Calculated properties

HSE06 hybrid DFT gives a (100)-oriented surface of manganese(II) metaphosphate (MnP2O6) (C2/c) (O-terminated, with P beneath, from the bulk band edges) an ionization potential (IP) of 8.16 eV. HSE06 hybrid DFT gives a (001)-oriented surface of bismuth oxytelluride (Bi2O2Te) (I4/mmm) (terminated by half a layer of Te, with Bi beneath, from the bulk band edges) an electron affinity of 4.70 eV.